First-principles data

Formula	Space group	System	Method	Remark	Result
Si-terminated bare CoSi<sub>2</sub>(111) surface (outermost trilayer Si-Co-Si)	-	surface Si atom (bonded to 3 Co and Si, and to N of the adsorbate; level with the adsorbate-free surface's top heavy atom; one of 2 alike) beside intact adsorbed SiMe2(NMe2)2, surface coverage 0.91 nm⁻²	r²SCAN on r²SCAN+rVV10 geometries	-	atoms-in-molecules (AIM) charge on Si in the ground state 0.75 e; Si Bader charge (core-hole state, incl. hole charge) -0.10 e
alpha-quartz O<sub>2</sub>Si	P3<sub>2</sub>21, no. 154	Ga diffusing interstitially, path: the lowest for long-range travel along one line, charge +1	GGA-PBEsol	not checked against measurements	lowest principal value of the migration dipole tensor, P<sub>saddle</sub> − ⟨P<sub>ground</sub>⟩ with the ground state averaged over its orientations (positive when it dilates the lattice) -3.6 eV; middle principal value of the elastic dipole difference between the transition state and the orientational average of the ground state, positive for expansion 0.5 eV; ΔP<sub>max</sub>, largest principal elastic dipole of the transition state after subtracting the orientation-averaged ground-state dipole (positive for dilatation of the crystal) 3.5 eV
elementary step CHCHCHCHCH* → CHCHCCHCH* + H* over the silicon-terminated (021) facet of C49-phase TiSi<sub>2</sub> (axis convention a < c < b)	-	-	RPBE//rev-vdW-DF2	not checked against measurements	reaction energy at infinite separation of the adsorbed species -0.84 eV
bare (0001) face of ruthenium	-	bis(ethylcyclopentadienyl)ruthenium adsorbed on a full inhibitor layer of bis(dimethylamino)dimethylsilane (bound by SiMe2(NMe2)2 → SiC6H17N2* + ½ H2; 1.9 per nm²), less one molecule per cell,, 1.57 nm² of surface per supercell	transition-state theory on optB88-vdW//r²SCAN+rVV10	not checked against measurements; with estimated vibrations	Arrhenius desorption activation energy of the intact molecule at 250 °C 1.21 eV; log10 of the molecular desorption rate constant in s⁻¹ at 150 °C 3.8; log10 of the molecular desorption rate constant in s⁻¹ at 250 °C 6.6; log10 of the molecular desorption rate constant in s⁻¹ at 350 °C 8.5
two H at a single O vacancy site in Ga<sub>2</sub>O<sub>3</sub> in the amorphous phase	-	8 sampled electron trap sites, E<sub>F</sub> at the CBM	HSE06 hybrid DFT	a learned potential made the glass; not checked against measurements	percentage of sites whose stable charge state is 0 100 %
ordered Ga<sub>0.125</sub>Al<sub>0.875</sub>N	Cm, no. 8	point defect Sb<sub>Al</sub>, ordered compound, not a random alloy, Wyckoff site 4b, 4 × N at d<sub>avg</sub> = 1.89 Å	G₀W₀@r²SCAN + r²SCAN relaxation energies	an unsure finite-size correction; the host's gap may be too narrow; not converged with the cell's size; not checked against measurements	(+1/+2) CTL above the VBM 3.35 eV
Si adlayer on the Ir(211) surface	-	slab area 1.09 × 10⁻¹⁴ cm² per cell	optB88-vdW//rev-vdW-DF2	at best metastable in rev-vdW-DF2	mean formation energy per adsorbate at 16.4 per nm², against SiH<sub>4</sub>(g) and H<sub>2</sub>(g) -0.86 eV
hexagonal ZnO (P63mc) with Nb substituting for 2.78% of the Zn atoms (1.2×10²¹ cm⁻³)	-	periodic array of neutral dopants, at the undoped r2SCAN lattice, site symmetry m, no spin-orbit coupling	HSE06 on r²SCAN geometries	this method missed its lab check; another form is close in energy, and other methods may prefer it	computed doped-minus-undoped band gap difference using the host-like band edges -0.074 eV
initially bare Si0.5Ge0.5(100), with buckled dimers (p(2×2)), after adsorbing 3.3 Br per nm²	-	1.23 nm² cell	r²SCAN+rVV10	one random arrangement of the alloy; this method missed its lab check on level shifts	valence band maximum of the slab's upper half relative to vacuum -5.78 eV; lowest empty level of the top half of the slab, measured from vacuum -5.21 eV
tetragonal (P42/nmc) Hf0.5Zr0.5O2 with Fe on 12.5% of the cation sites and compensating vacancies on 3.12% of the O sites	-	stress-free, one quasi-random Hf14Zr14Fe4O62 cell	r²SCAN+rVV10	this method missed its lab check; the tetragonal cell is distorted, and is tetragonal only on average	average low-frequency dielectric constant at constant strain 26.2; smallest principal static relative permittivity, strain-clamped 22.6; intermediate principal low-frequency dielectric constant at constant strain, ionic plus electronic 27.4; greatest principal value of the static relative permittivity tensor at zero strain change 28.6
Rh_Pd in free-standing monolayer penta-PdS<sub>2</sub>	-	-	r²SCAN+rVV10	such values missed their lab check	(0/+1) CTL above the VBM -0.43 eV; (0/+1) CTL below the CBM 1.87 eV; ε(+1/0) − E<sub>vac</sub> -6.18 eV; (−1/0) CTL above the VBM 1.15 eV; (−1/0) CTL below the CBM 0.29 eV; ε(0/-1) − E<sub>vac</sub> -4.60 eV
rutile GeO<sub>2</sub>	-	point defect B<sub>i</sub>, using elemental reference phases for the atomic chemical potentials	rev-vdW-DF2 with HSE06 band edges	a lower state may be missing; an unsure finite-size correction; not checked against measurements	energy of defect formation with the Fermi level at the gap centre -1.57 eV; q minimizing the formation energy E<sub>f</sub>(q) at E<sub>F</sub> = E<sub>g</sub>/2 above the VBM 3 e
hexagonal AlPdY	-	DFT-r2SCAN optimised crystal structure	r2SCAN meta-GGA	-	average Fermi velocity 4.86 ×10⁵ m/s
a free-standing (001) film of 6 cation layers cut from polar orthorhombic (Pca21) ZrO2	-	polar axis c, with 1 HCl taken up on each face per 27 Å² cell, faces named by its polarization as cut	PBEsol on r²SCAN+rVV10 geometries	not checked against measurements; the film left that phase as it relaxed, and what it became depends on the search	slab energy in excess of the bulk crystal and free HCl at 0 K, divided by the total area of both surfaces 0.578 J/m^2; excess energy over the bulk monoclinic (P21/c) polymorph and free HCl molecules at 0 K 212.9 meV per cation
Si<sub>28</sub>B<sub>24</sub>N<sub>54</sub>C<sub>8</sub>H<sub>10</sub> model of amorphous SiBCN with 8 at.% hydrogen	-	one CH4 molecule, at one cell's bottleneck, in a ring of 3 Si, 4 B, 1 C and 6 N atoms, centred 1.37 Å from the nearest atom of the undisturbed glass, closest contact H to H 1.90 Å, at the transition state	r²SCAN+rVV10	the glass is a bond-switching model; for the intact gas, which may also react with the glass	13th highest harmonic vibrational wavenumber of the guest in the rigid glass 390 cm⁻¹; 14th highest harmonic vibrational wavenumber of the guest in the rigid glass 320 cm⁻¹
individual molybdenum adatom on a two-monolayer pseudomorphic zinc film on Cu(111)	-	-	r²SCAN+rVV10	this method missed its lab check on metal adatoms; probably depends on the cell's size; functionals disagree on its spin; the added element's arrangement is assumed; one such structure, met by chance	atomic adsorption energy with respect to the isolated atom, once incorporated into or reconstructing the surface -2.012 eV
wurtzite AlN	-	point defect W<sub>Al</sub>, global-minimum configuration found for each charge state	r2SCAN meta-GGA	not checked against measurements	relaxation volume of the defect with charge +1, electron chemical potential at the VBM 5.7 Å3; relaxation volume in charge state +1 with the Fermi level at the conduction band minimum 12.4 Å3; dE_f/dε_∥ ((001) biaxial strain, tension positive, charge state +1, E<sub>F</sub> = E<sub>VBM</sub>) -88 meV/%; ∂E<sub>form</sub>/∂ε for [100] uniaxial loading with free lateral relaxation, tensile strain positive, charge +1, Fermi energy at the VBM -31 meV/%
amorphous oxide with a metal composition of In:Ga:Zn = 1:3:2	-	O atom (bonded to 1 In, 1 Ga and 1 Zn; 2.50 Å from the defect) at an O vacancy holding one H (charge -1; as H on metal; the missing O was bonded to 1 In, 1 Ga and 2 Zn; nearest metals Ga at 1.5 Å, Zn at 1.9 Å, Zn at 2.6 Å, In at 2.7 Å and Ga at 3.6 Å)	r2SCAN meta-GGA	not checked against measurements; a learned potential made the glass; it may ionize in a larger cell; metals trap two of the electrons, and in HSE06 such forms are almost never as stable as charge +1; without the cell's charged background, about 0.2 eV higher per unit of positive charge; with the core hole its sign may differ	O 1s binding energy shift without final-state effects, relative to the O average in the defect-free film -0.28 eV; ΔE<sub>B</sub>(O 1s, initial state) with respect to the same site in the defect-free cell -0.11 eV
the gas-phase dissociation SeCl(SH) → Se(SH) + Cl	-	-	r²SCAN-D4//ωB97X-D3(BJ)	not checked against measurements	energy required to break the bond at T = 0 K 2.40 eV
InGaZnO<sub>4</sub> with an amorphous structure	-	Zn atom (bonded to 5 O; 2.66 Å from the defect) at interstitial H (charge +1; as a hydroxyl; nearest metals Ga at 2.5 Å, Zn at 2.6 Å, Zn at 2.7 Å, In at 2.7 Å and Zn at 3.1 Å)	r2SCAN meta-GGA	not checked against measurements; a learned potential made the glass; without the cell's charged background, about 0.2 eV higher per unit of positive charge; with the core hole its sign may differ	Zn 1s binding energy shift without final-state effects, relative to the Zn average in the defect-free film -0.36 eV; ΔE<sub>B</sub>(Zn 1s, initial state) with respect to the same site in the defect-free cell 0.06 eV
Ru_6 on clean RuAl(110)	-	unreacted adsorbed state	r²SCAN+rVV10	this method missed its lab check; a larger cell may hold a lower, longer shape; the slab's magnetism may be an artefact	energy of the heaped or upright form less the flat-lying form 0.68 eV
4H-CSi	P6<sub>3</sub>mc, no. 186	point defect Fe<sub>Si</sub>, global-minimum configuration found for each charge state	r2SCAN meta-GGA	the spin is unsure; not checked against measurements	(0/+1) CTL above the VBM 0.47 eV; pressure coefficient of ε(+1/0) − E<sub>V</sub> 7 meV/GPa; pressure coefficient of E<sub>C</sub> − ε(+1/0) -5 meV/GPa
the gas-phase reaction GaH2Br → GaH + HBr	-	-	transition-state theory on ωB97M-V//PBE0-D3(BJ)	not checked against measurements	lg(k∞/s⁻¹) at T = 200 °C -10.3; lg(k∞/s⁻¹) at T = 300 °C -6.1; lg(k∞/s⁻¹) at T = 400 °C -3.1
NH<sub>2</sub>NH/Rh(111)	-	-	optB88-vdW//rev-vdW-DF2	the same calculation in rev-vdW-DF2 missed its lab check	formation energy with NH<sub>3</sub>(g) and H<sub>2</sub>(g) as reference states 0.47 eV